Simulation summary

| compound | symmetry | system | functional | remark | ¹³⁹La isotropic hyperfine coupling constant [MHz] | anisotropic ¹³⁹La hyperfine coupling constant b (A∥ = a + 2b) [MHz] |
|---|---|---|---|---|---|---|
| hexagonal La2O3 | P-3m1 | Mn on La's site, charge +2, spin 1, about C3v symmetry, nucleus: La with 7 O at 2.32 to 2.85 Å, 3.43 Å from the atom with the most spin, mean of 3 alike | HSE | hardly checked against measurements for such a metal; the isotropic part lacks core polarization | 19.0 | 2.44 |